DFT results

Calculations on MoO2Cl2 adsorbed on a full inhibitor layer of hexanethiol (bound by HexSH + OH* → C6H13S* + H2O; 4.5 per nm²) on amorphous Al2O3 with 7.2 OH per nm² (1.11 nm² cell) with HSE06-D3(BJ)//r2SCAN+rVV10 (remark: not checked against measurements; includes a rearrangement of the surface; one patch of a glass that a learned potential made; the slab has a lower form) yield a non-dissociative adsorption energy (negative if bound) of -0.74 eV. With DFT-r2SCAN, we obtain for an O atom (neighbours Ga at 1.91 Å (which has 4 O), Zn at 2.02 Å (3 O), Zn at 2.04 Å (4 O), Zn at 2.10 Å (4 O); 3.43 Å from the defect) at an O vacancy (charge +1; the missing O was bonded to 1 Ga and 2 Zn; nearest metals Zn at 1.7 Å, Zn at 1.8 Å, Ga at 2.5 Å, Zn at 2.7 Å and Zn at 2.8 Å) in amorphous ternary oxide containing gallium and zinc in a mole ratio of 1 to 5 (remark: a learned potential made the glass; this form is never the stable one in HSE06) a s-orbital spin population in the atom's PAW sphere of 0.005 electrons and a p-projected spin density integrated over the atomic PAW sphere of 0.042 electrons. With DFT-r2SCAN, we obtain for the complex formed by hydrogen at an interstitial site and interstitial carbon in 4H-SiC (4H polytype, +1 charge state, C site with 4 Si neighbors at 1.88–1.90 Å) a net Bader charge of one carbon atom located 0.5 Å from the centre of the defect of -1.04 e, a net Bader charge of one carbon atom located 1.6 Å from the centre of the defect of -1.31 e, an average Bader charge of 2 Si atoms 2.0 Å from the defect center of 2.74 e, a net Bader charge of one silicon atom located 2.2 Å from the centre of the defect of 2.75 e, an average Bader charge of 2 C atoms 2.3 Å from the defect center of -2.68 e and an average Bader charge of 3 Si atoms 2.7 Å from the defect center of 2.72 e. Calculations on the Cr + La system (two neutral atoms in free space) (lowest-energy state found, zero impact parameter, as a function of c.m. collision energy) with scalar-relativistic MP2 (remark: not checked against measurements; less sure, as one determinant describes the pair poorly; far from CCSD(T), as second order isn't enough) yield a closest-approach distance at 3 eV of 1.661 Å. With ωB97X-D3(BJ), we obtain for the gas-phase protolysis TiI4 + HN(CH3)2 → Ti(N(CH3)2)I3 + HI an entropy of activation at 298 K and 1 bar (singlet pathway, from separated reactants) of -139.5 J/(mol K) and a zero-point energy of the singlet transition state relative to the separated reactants of -13.7 kJ mol⁻¹. Calculations on an In atom (bonded to 6 O at 2.12 to 2.23 Å) in amorphous In-Ga oxide (In:Ga = 3:1) (defect-free, quenched sample 1) with DFT-r2SCAN (remark: such values missed their lab check, which had only other elements; a learned potential made the glass) yield a ¹¹⁵In quadrupole coupling C_Q (eQV_zz/h) of -31 MHz and a quadrupolar asymmetry of 0.29. With r2SCAN+rVV10, we obtain for rutile TiO2 with 2 Al for Ti and 1 O vacancy in 16 formula units (lowest arrangement found, (100) film clamped to the lattice of RuO2, space group P1, the ideal rutile cell's axes) (remark: this method missed its lab check; the rutile cell can't hold a distortion that may lower it; the cell is polar, so this may be a frozen ferroelectric's response; r2SCAN+rVV10 missed a lab check of how strain shifts anatase's soft mode; undoped rutile TiO2 comes out much too soft) a soft-mode frequency ω_s in the a direction of 73 cm-1, a soft-mode frequency along the b axis of 73 cm-1, a wavenumber of the soft transverse optical phonon polarised along c of 91 cm-1, a soft-mode fraction of the ionic dielectric constant along a of 0.12, a Δε_soft/ε_ion along b of 0.12 and a soft-mode dielectric strength normalised to the sum over all polar phonons (E ∥ c) of 0.32. With DFT-r2SCAN, we obtain for an O atom (bonded to 3 In and 1 Ga; 2.96 Å from the defect) at interstitial H (charge -1; as H on metal; nearest metals In at 1.7 Å, In at 2.1 Å, Zn at 2.5 Å, In at 3.2 Å and In at 3.4 Å) in amorphous In-Ga-Zn oxide (In:Ga:Zn = 2:1:1) (remark: not checked against measurements; a learned potential made the glass; usually not the lowest form at this charge; includes a lasting rearrangement of the glass; without the cell's charged background, about 0.2 eV higher per unit of positive charge; with the core hole its sign may differ) an initial-state chemical shift of the O 1s binding energy from its mean in the defect-free film of 0.31 eV and an O 1s binding energy shift in the initial-state approximation, relative to the same atom without the defect of 0.22 eV. With rev-vdW-DF2, we obtain for the reaction Ti(N(CH3)2)2(C2H5)Cl* + H* → Ti(N(CH3)2)2Cl* + C2H6* on Al-terminated γ-TiAl(110) (remark: this method missed its lab check) a transition-state energy relative to the separately adsorbed reactants of 1.14 eV. With vdW-DF2, we obtain for clean TiN(100) with adsorbed TaF5 (molecular adsorbate, areal density 0.86 nm⁻²) a min. d(Ta–N), adsorbate Ta to surface N of 2.06 Å. Calculations on the reaction SiH2CH3* → CH3* + SiH2* on Cu(111) with RPBE//rev-vdW-DF2 yield an activation barrier relative to the adsorbed reactant of 1.55 eV. Calculations on an O vacancy in a stack of monoclinic ZrO2(010) between TiN(001) electrodes with 5.5 more O per nm² (4.4 Å from the electrode's outer plane at interface 1, in the monoclinic ZrO2, at a site bonded to 4 Zr, 9.2×10¹³ per cm²) with DFT-HSE06 (remark: one site in one model; only metastable here; not checked against measurements) yield a defect formation energy at the electrode Fermi level, referenced to O2 molecules of 6.17 eV, an energy of O uptake by the electrode from this site onto an interior N site, the N relocating towards or into the interface (negative when downhill) of 5.25 eV, an energy cost of moving oxygen from this site into an existing nitrogen vacancy in the electrode (negative when favourable) of 1.72 eV and an interface segregation energy of O from this site, nearer interface (negative if favourable) of 4.24 eV. Calculations on Sn at the [1-10]-tilt Σ3 (112) coherent twin boundary in body-centered cubic Mo (on Mo sites, solute coverage 1.37 atoms/nm²) with PBEsol + Landauer transport (remark: the same calculation in r2SCAN missed its lab check on pure metals' clean boundaries; may not be converged) yield a Δγ_GB (specific resistance change from the clean GB) of 0.158 fΩ m², a RA of 0.806 fΩ m², an average electron reflection coefficient of 50.0 % and a Landauer conductance per unit area of 0.6204 ×10¹⁵ S/m². Calculations on one N atom replacing one O atom in amorphous In-Zn oxide (In:Zn atomic ratio 1:3) (parent site O, CN = 4: Zn (2.02 Å), In (2.11, 2.11, 2.45 Å)) with DFT-HSE06 (remark: a learned potential made the glass; not checked against measurements, and a related check on crystals missed; the RPA puts such levels lower in energy; one site in one model) yield an E_CBM - E(+1/-1) of 0.51 eV. With r2SCAN+rVV10//rev-vdW-DF2, we obtain for the reaction Co(iPr-dad)2* → Co(CH3CH(CH3)NCHCHNC(CH3)CH3)(iPr-dad)* + H* on Al/Co-terminated CoAl(110) (iPr-dad: 1,4-diisopropyl-1,4-diazabutadiene) (remark: the same calculation in rev-vdW-DF2 missed its lab check; the energy of spin polarization is rev-vdW-DF2's; the program warned about an electronic state; the slab's lower magnetic state isn't used) an activation barrier relative to the adsorbed reactant of 0.14 eV. With r2SCAN+rVV10, we obtain for Fe substituting for Ti at the 180° domain wall on (100) in tetragonal BaTiO3 (a and b constrained to SrTiO3 substrate values, total defect charge q = -1, defect at x, y, z = (0.5, 0.5, 0.5) in the non-polar parent phase cell, one per 65 Å² of wall area) (remark: not checked against measurements; uncorrected for its images' field, which can attract the wall) a binding energy between defect and domain wall, E_b > 0 for attraction of 0.010 eV and an abs(E_domain 1 − E_domain 2) of the defect of 0.000 eV.